Computed values

Experiment gives Sn2S3 (ottemannite, Pnma) a density of 4.87 g/cm³ (synthetic). According to DFT (r2SCAN), Sn2S3 in C2/m has a volumetric mass density of 4.506 g cm⁻³, an average nearest-neighbor distance ⟨d$_{NN}$⟩ of 2.657 angstrom, an a of 6.570 angstrom, a unit cell dimension b of 11.52 angstrom, a c lattice constant of 6.863 angstrom and an angle between the a and c axes of the conventional cell of 108.7 deg.
According to DFT (LDA), the iron palladium boride FePd$_{3}$B$_{4}$ in Pmm2, No. 25 (spins up-up-down) (remark: doubtful) has an energy difference E − E(ferromagnetic start) of -2.571 meV per Fe atom.
According to DFT-PBEsol, Fe$_{6}$CoPt$_{2}$Ni$_{3}$ intermetallic in P4mm, No. 99 has a magnetic moment per atom of 1.7 μ_B/atom.
At the DFT-PBEsol level, the sodium copper iodide NaCuI$_{6}$ in P$\bar{1}$, No. 2 (on the lattice of NaAuI6) shows a Hill-averaged shear modulus G$_{H}$ of 3.83 GPa, a Young's modulus (Voigt–Reuss–Hill average) of 9.55 GPa, a Poisson's ratio ν$_{H}$ in the Hill approximation of 0.247, a polycrystalline longitudinal sound velocity of 1.635 km/s and a transverse wave speed c$_{T}$ in a polycrystalline solid of 0.948 km/s.
According to Stillinger-Weber (force field), Hg$_{5}$ZnS$_{4}$TeSe in Pm, No. 6 has a cell volume per atom of 26 Å³ per atom.
At the BEEF-vdW level, NaHSe in P2$_{1}$/m, No. 11 shows a cell volume per atom of 20 Å³ per atom.
At the DFT (r2SCAN) level, Ru$_{7}$Co intermetallic in Fm$\bar{3}$m, No. 225 (+1.6% biaxial strain in the (001) plane) shows a cell volume per atom of 13 Å³ per atom.
At the OFR2 level, the manganese rhodium tungsten oxide MnRh$_{2}$WO$_{8}$ in Cmmm, No. 65 shows a magnetic moment per atom of 0.3 μ_B/atom.
At the DFT-PBEsol level, BeAg2GeSe4 in Ama2, #40 shows an a of 8.480 angstrom, a unit cell dimension b of 8.116 angstrom, a c lattice constant of 10.63 angstrom, a volumetric mass density of 5.570 g cm⁻³ and an average nearest-neighbor distance ⟨d$_{NN}$⟩ of 2.329 angstrom.
At the DFT (LDA) level, RbIF in I4/mmm, No. 139 shows a conduction-band effective mass of 0.64 mₑ.
According to rVV10, C$_{5}$H$_{10}$F$_{6}$N$_{2}$O$_{4}$Se$_{2}$ in P2$_{1}$/c, No. 14 has a Hill-averaged shear modulus G$_{H}$ of 4.09 GPa, a Young's modulus (Voigt–Reuss–Hill average) of 10.79 GPa and a Poisson's ratio ν$_{H}$ in the Hill approximation of 0.320.
According to rSCAN, Ir2Ni4Sn2C in P4/mmm has a computed band gap of 0.0 eV.
According to r2SCAN+rVV10, SnTa$_{2}$Te$_{5}$Se in Cm, No. 8 has a formation energy per atom of -0.4 eV/atom.
According to DFT (LDA), C17H10N5O8S4 in P-1 (remark: doubtful) has a conduction-band effective mass of 7.18 mₑ.
According to hybrid DFT (HSE06), the cesium mercury aluminum fluoride CsHgAlF$_{6}$ in P312, No. 149 (remark: doubtful: two programs disagree under PBEsol) has a hole conductivity effective mass (directional harmonic mean) of 6.451 mₑ.
At the HSE06+D3(BJ) level, P$_{4}$S$_{9}$ in P2$_{1}$/c, No. 14 (+2% uniaxial strain along [100], other dimensions held) shows a computed band gap of 3.5 eV.